DFT results

With r2SCAN, we obtain for V2GeN (space group P63/mmc) a volume of 11.9 Å³/atom.